First-principles data

ZrTiCN (P4/mmm) by DFT (PBEsol) => N(E) within ~0.2 eV of E_F 0.322 states/eV per atom, average Fermi velocity 6.199 10⁵ m/s